Simulation summary

Formula  Symmetry  System  Method  Remark  Calculated electronic band gap [eV]
trigonal Sc2H2FBr3  P3m1, trigonal  +6.75% [11-20]/[0001] shear strain  HSE06+D3  -  4.00
tetragonal La2TiN2Se2  I4/mmm, tetragonal  -  MGGAC  -  0.81
trigonal Pt3Co3Ni4  P3m1, trigonal  -  DFT-HSE06  -  0.00
Sr2PtGe  R3m  -  DFT-HSE06  -  0.00
monoclinic BaZnGa2Ge  C2, monoclinic  -  OFR2  -  0.00
orthorhombic Hf2NbSi2Ge  Cmmm, orthorhombic  -  HLE17  -  0.00
orthorhombic TaCoSe5  Cmcm, orthorhombic  -  HISS  -  0.00
triclinic V2MoTe6  P-1, triclinic  -  DFT-r2SCAN  doubtful  0.00
Pb2Cd4Se3Te3  Cm  at 3 GPa  DFT-HSE06  -  1.44
orthorhombic SrRu2Ga5  Immm, orthorhombic  +3% [010]/[100] shear strain  HISS  -  0.00
orthorhombic Th4N2Bi2SO  C222, orthorhombic  -  sX-LDA  -  0.30
monoclinic ordered Ag2FeSnSe3.5S0.5  Pm, monoclinic  -  HSE12s  -  1.23
monoclinic GaBiS  C2/m, monoclinic  +1% biaxial strain in (100), no Poisson relaxation  r2SCAN+D3(BJ)  -  0.35
tetragonal Ag3InAl2Se6  I-4, tetragonal  -  HSEsol  -  1.68
Cd2ZnHgTe4  Pmm2  -  M06-2X  -  3.47
monoclinic ordered GeTe0.5S1.5  C2, monoclinic  -  HSEsol  -  2.53